## NaLi$_{3}$H$_{4}$ (sodium lithium hydride) in Pm$\bar{3}$m
DFT (LDA) results
bulk modulus K: 36 GPa

## Cu$_{4}$SnPbSe$_{6}$ (copper tin lead selenide) in Cm
PET-OMat-S (machine-learned potential) results
remark: without LO-TO splitting
highest-frequency Γ mode without LO–TO splitting: 204 cm⁻¹

## Al$_{2}$AsSb in P3m1
DFT-PBEsol results
remark: without LO-TO splitting
highest-frequency Γ mode without LO–TO splitting: 354 cm⁻¹

## Ag3Au3TaNbS8 in C222
r2SCAN+D3(BJ) results
⟨ε$_{∞}$⟩: 5.630
long-wavelength index of refraction (isotropic average): 2.373

## In$_{4}$Al$_{3}$As$_{2}$Sb$_{5}$ in R3m, +2% strain applied along the [0001] axis
DFT-r2SCAN results
strain-induced change in total energy: 3.412 meV/atom
uniaxial stress (+ tensile, − compressive): 1.778 GPa

## In2SSeTe in Cm
PET-OMat-S+D3(BJ) (machine-learned potential) results
E$_{form}$: -0.4 eV per atom

## K$_{3}$RbGe$_{2}$As$_{4}$ in Cm
rSCAN results
remark: doubtful: it includes the strain energy of another functional's geometry
excess enthalpy over a mechanical mixture of Ibam Rb$_{2}$GeAs$_{2}$ and Ibam K$_{2}$GeAs$_{2}$: 2.689 meV/atom

## cadmium germanium nitride in I$\bar{4}$m2
DFT-HSE06 results
volume per atom: 21 A^3/atom

## bismuth sulfide in R$\bar{3}$c, +1.6% strain applied along the [0001] axis
AM05 results
computed E$_{g}$ (direct): 1.250 eV
measured: Bi2S3 (Pnma): smallest direct gap 1.7 eV (electrodeposited film)

## Sc-Zr-Ti-Co compound Sc$_{3}$Zr$_{2}$TiCo$_{6}$ in Cmmm, ε$_{biax}$ = -2.4% in the (001) plane
DFT-r2SCAN results
remark: doubtful
longest Ti–neighbour distance in the first coordination sphere: 2.642 Å
strain perpendicular to the (001) plane: 1.487 %

## Ni3SnN in Pm-3m
HISS results
remark: without LO-TO splitting
highest-frequency Γ mode without LO–TO splitting: 580 cm⁻¹

## Ba-Ca-Mg compound BaCaMg in I4mm, +2% (110) biaxial strain, out-of-plane dimension fixed
DFT-PBEsol results
DOS near E$_{F}$ (about ±0.2 eV): 1.084 states/eV per atom
mean Fermi velocity ⟨v$_{F}$⟩: 3.201 10⁵ m/s
strain-induced change in total energy: 4.308 meV/atom
avg. in-plane stress (+ = tension): 0.803 GPa

## Mn-Co-Rh-Sn compound MnCoRhSn in Pmmm
DFT-r2SCAN results
remark: doubtful: it relaxed to a cell whose proportions differ from the given one's by over 8%
ν$_{H}$: 0.304
longitudinal wave velocity of the polycrystalline aggregate: 5.101 km s⁻¹
polycrystalline transverse sound velocity: 2.708 km s⁻¹
Debye temperature from elastic constants: 368.6 K

## AgCuTlInTe$_{4}$ in I$\bar{4}$
BEEF-vdW results
frequency of the lowest Γ-point optical mode (negative values denote imaginary frequencies): 30.42 cm⁻¹

## Cs$_{2}$SrF$_{4}$ (cesium strontium fluoride) in I4/mmm, under 4 GPa pressure
MS1 results
computed E$_{g}$ (direct): 6.824 eV

## Si$_{7}$Ge$_{5}$P$_{16}$ in P1
r2SCAN+D3(BJ)-ATM results
remark: doubtful
m$_{e}$*: 0.62 m_0

## SeO2 in P42/mbc, -1% biaxial strain in the (001) plane
AK13 results
computed band gap: 4.1 eV

## SrSn$_{3}$Te$_{3}$Se in Amm2
LAK results
remark: doubtful: it includes the strain energy of another functional's geometry
E$_{form}$: -0.6 eV per atom

## CuHgAs (copper mercury arsenide) in P6$_{3}$mc
SOGGA results
DOS near E$_{F}$ (about ±0.2 eV): 0.304 states/eV per atom

## In$_{3}$BAs$_{3}$Sb in Pm
DFT-r2SCAN results
frequency of the lowest Γ-point optical mode (negative values denote imaginary frequencies): 21.20 cm⁻¹

## CsMgAgS$_{2}$ (cesium magnesium silver sulfide) in Cmme, ε$_{biax}$ = -3% in the (010) plane
HISS+SOC results
frequency of the lowest Γ-point optical mode (negative values denote imaginary frequencies): 28.93 cm⁻¹

## Ir-Ga compound Ir$_{7}$Ga in Fm$\bar{3}$m
HSE12 results
remark: without LO-TO splitting
highest-frequency Γ mode without LO–TO splitting: 223 cm⁻¹

## SnGeO$_{4}$ in Pmmm, +1.5% strain applied along the [100] axis
DFT-HSE06 results
volume per atom: 11 A^3/atom

## SrCuSeF in P4/nmm, uniaxially strained by +2% along [110], zero transverse strain
DFT-HSE06 results
remark: without LO-TO splitting
highest-frequency Γ mode without LO–TO splitting: 293 cm⁻¹

## Lu$_{8}$Si$_{5}$C in I$\bar{4}$, at the lattice parameters of Sc$_{8}$Si$_{5}$C
DFT-r2SCAN results
frequency of the lowest Γ-point optical mode (negative values denote imaginary frequencies): 60.13 cm⁻¹

## InSiTe3 in P-31m, -2.4% uniaxial strain along [1-100]
MACE-MPA-0+D3(BJ) (machine-learned potential) results
frequency of the lowest Γ-point optical mode (negative values denote imaginary frequencies): 33.00 cm⁻¹

## Sr-Ca-Ga compound SrCa$_{2}$Ga$_{4}$ in Immm, ε$_{biax}$ = +1.2% in the (001) plane
DFT-r2SCAN results
remark: doubtful: the k-mesh, or the interpolation on it, may be too coarse
minimum first-shell distance around Ga: 2.517 Å

## Ru-Al compound RuAl$_{2}$ in I4/mmm, uniaxially strained by +2.25% along [001], zero transverse strain
DFT-PBEsol results
strain-induced change in total energy: 5.731 meV/atom
uniaxial stress (+ tensile, − compressive): 5.736 GPa

## KRbNaBiF$_{6}$ in F$\bar{4}$3m
PBEsol+D3(BJ)-ATM results
volume per atom: 18 A^3/atom

## half-Heusler MgCuSb, at the lattice parameters of MgRhSb
DFT-HSE06 results
computed band gap: 0.0 eV

## NaGaSiO$_{4}$ in I$\bar{4}$
DFT (LDA) results
remark: without LO-TO splitting
highest-frequency Γ mode without LO–TO splitting: 920 cm⁻¹

## Ti$_{6}$ZnSb$_{2}$ (titanium zinc antimonide) in P$\bar{6}$2m
DFT-PBEsol results
remark: without LO-TO splitting
highest-frequency Γ mode without LO–TO splitting: 306 cm⁻¹